crystal; space group; case; method; remark; ²⁹Si A-tensor principal component of least magnitude [MHz]; median-magnitude eigenvalue of A(²⁹Si) [MHz]; ²⁹Si HF tensor principal value A_ii (largest in magnitude) [MHz]
diamond cubic Si; #227; S at a substitutional site, charge +1, spin 1/2, about C3v symmetry, nucleus: Si with 4 Si at 2.35 to 2.37 Å, 2.35 Å from the atom with the most spin, mean of 9 alike; DFT-HSE06; the isotropic part lacks core polarization; 5.40; 5.47; 5.93